First-principles data

Formula; System; Functional; Remark; Reaction energy (from the separated reactants to the separated products) [eV]; Reaction energy (from the separated reactants to the adsorbed products, before desorption) [eV]
α-cristobalite SiO2(101) with 4.9 NH2 per nm²; "etch step (*O)SiF3 + HCl(g) → *OH + SiClF3(g) (HCl breaking the last Si-O back bond; once the site has reacted with 2 HF), cell area 1.63 nm²"; HSE06-D3(BJ)//r2SCAN+rVV10 with a CCSD(T) cluster correction; "not checked against measurements; the surface is metastable, as it has a lower form"; 0.81; 0.37